## one Na atom on free-standing nanoporous graphene with a H-terminated one-ring pore (6 C atoms removed, 6 rim atoms each bonded to one H), at the transition state for passing through
r2SCAN+rVV10 results
remark: the spin state depends on the k-mesh
Hirshfeld moment on Na: 0.00 Bohr magnetons
total magnetic moment: 0 Bohr magnetons

## an O vacancy in amorphous In-Ga-Zn oxide (In:Ga:Zn = 1:4:1), mean over sites, Fermi level at the conduction band minimum, against ½O2
DFT (r2SCAN) results
remark: a learned potential made the glass; not checked against measurements; some of its traps are shallow in r2SCAN, and may ionise in a larger cell
energy required to form the defect in charge state 0: 3.88 eV